| formula | case | theory | remark | result |
|---|---|---|---|---|
| amorphous Al2O3 with 7.2 F atoms/nm² | N atom (bonded to 2 C and Si, and to Al of the surface; N-C 1.49 Å, N-Si 1.79 Å, N-surface Al 2.22 Å) of intact adsorbed SiMe2(NMe2)2, areal coverage of 0.90 per square nanometer | r2SCAN on r2SCAN+rVV10 geometries | one small patch, and a learned potential made the glass; the surface is metastable, as it has a lower form | Bader charge of N (ground state) -1.54 e; Bader charge of N (with the core hole, counting its charge) -1.34 e; adsorbate's gain of Bader electrons with the core hole (which overstates the charge transfer) 0.11 |
| TiN(111) with a mixed O/OH termination (O:OH = 2:1) filling all sites of the next N layer | N atom (in C11H24HfN3, which has no bond to the surface; bonded to 2 C and Hf; one of 2 alike) of reacted HfCp(NMe2)3 (turned into C11H24HfN3 (with H from the slab, with no bond to the surface)), areal coverage of 0.62 per square nanometer | r2SCAN on r2SCAN+rVV10 geometries | an idealized termination; other products may be lower | Bader charge of N (ground state) -1.28 e; range of the initial-state N 1s shifts over the like atoms (highest less lowest) 0.12 eV |
| wurtzite AlN | pair made of Ge at the Al position and S at the N position, charge state 0 | r2SCAN | - | Bader charge of N (mean over 3 atoms 2.3 Å from the defect's centre) -2.17 e; Bader charge of Al (mean over 4 atoms 3.0 Å from the defect's centre) 2.40 e; Bader charge of Al (mean over 2 atoms 3.4 Å from the defect's centre) 2.41 e; Bader charge of Al (mean over 2 atoms 3.5 Å from the defect's centre) 2.41 e; Bader charge of N (mean over 3 atoms 4.1 Å from the defect's centre) -2.40 e; Bader charge of N (one atom 4.4 Å from the defect's centre) -2.41 e |
| bare CoSi2(111), ending in a Si-Co-Si trilayer | N atom (bonded to 2 C and Si, and to Si of the surface) of intact adsorbed SiH3(NMe2), coverage 0.91 per nm² | r2SCAN on r2SCAN+rVV10 geometries | at best metastable, as a reacted form is lower | Bader charge of N (ground state) -1.61 e; Bader charge of N (with the core hole, counting its charge) -1.39 e; adsorbate's gain of Bader electrons with the core hole (which overstates the charge transfer) 0.38 |
| hexagonal La2O3 | pair made of N at the O position and Y at the La position, charge -1, on the O site with 6 La at 2.73 Å, atom: N with 1 Y at 2.60 Å, 5 La at 2.64 to 2.79 Å and 6 O at 3.10 to 3.23 Å, part of the defect | r2SCAN | - | Bader charge of N (ground state) -1.84 e |
| Si0.5Ge0.5(100)-(2×1):Cl with one Cl per dimer atom | N atom (in N2, which has no bond to the surface; bonded to N; one of 2 alike) of reacted N2O (split into N2 (with no bond to the surface) and O (on Si)), areal coverage of 0.82 per square nanometer | r2SCAN on r2SCAN+rVV10 geometries | one random arrangement of the alloy; other products may be lower | Bader charge of N (ground state) 0.06 e |
| amorphous Si2N2O with surface densities of 1.7 NH2, 3.4 OH and 3.4 NH per nm² | surface N atom (bonded to 2 H and Si, and to C of the adsorbate; donating an H bond to N; 0.5 Å below the adsorbate-free surface's top heavy atom) beside intact adsorbed hexafluoroacetylacetone (enol), areal coverage of 0.85 per square nanometer | r2SCAN on r2SCAN+rVV10 geometries | one small patch, and a learned potential made the glass; the surface is metastable, as it has a lower form; at best metastable, as a reacted form is lower | Bader charge of N (ground state) -1.38 e; Bader charge of N (with the core hole, counting its charge) -1.38 e |
| Ge(100)-(2×1):Cl with Cl–Ge–Ge–Cl dimers | N atom (in C8H24HfN4; bonded to 2 C and Hf, and to Ge of the surface) of reacted Hf(NMe2)4 (turned into C8H24ClHfN4 (with Cl from the slab, on Ge)), areal coverage of 0.78 per square nanometer | r2SCAN on r2SCAN+rVV10 geometries | other products may be lower | Bader charge of N (ground state) -1.24 e; Bader charge of N (with the core hole, counting its charge) -1.18 e; adsorbate's gain of Bader electrons with the core hole (which overstates the charge transfer) 0.36 |
| hydroxylated wurtzite ZnO(0001), with 5.6 bridging OH per nm² | N atom (bonded to 3 H, and to Zn of the surface; donating 2 H bonds to O) of intact adsorbed NH3, coverage 0.92 per nm² | r2SCAN on r2SCAN+rVV10 geometries | the slab has an unscreened polarization field; a bond of the surface opens | Bader charge of N (ground state) -1.34 e; Bader charge of N (with the core hole, counting its charge) -1.32 e; adsorbate's gain of Bader electrons with the core hole (which overstates the charge transfer) 0.28 |
| β-Si3N4 (0001) surface without adsorbates | surface N atom (bonded to 2 Si, and to C of the adsorbate; 0.3 Å below the adsorbate-free surface's top heavy atom) beside reacted hexafluorobutadiene (split into C2F3 (on N and Si), C2F2 (on N and Si) and F (on Si)), areal coverage of 0.67 per square nanometer | r2SCAN on r2SCAN+rVV10 geometries | the surface is metastable, as it has a lower form; other products may be lower | Bader charge of N (ground state) -1.93 e; Bader charge of N (with the core hole, counting its charge) -1.53 e |
| zinc-blende ZnS(110), with one H2S for each top Zn, a third of them split into SH and H | N atom (in C2H8N, which has no bond to the surface; bonded to 2 H and 2 C; donating 2 H bonds to S) of reacted HNMe2 (turned into C2H8N (with H from the slab, with no bond to the surface)), coverage 0.82 per nm² | r2SCAN on r2SCAN+rVV10 geometries | the surface is metastable, as it has a lower form; other products may be lower | Bader charge of N (ground state) -1.21 e; Bader charge of N (with the core hole, counting its charge) -1.24 e; adsorbate's gain of Bader electrons with the core hole (which overstates the charge transfer) 0.25 |
| monoclinic ZrO2(010) sandwiched between TiN(001) electrodes with an excess of 5.5 O atoms/nm² | N atom (bonded to 5 Ti at 1.97 to 2.37 Å; 3.1 Å from the defect's centre; in the electrode's outer plane) at O on N's site (in the electrode's outer plane) in a stack | r2SCAN | one small model of the interface | Bader charge of N (ground state) -1.59 e |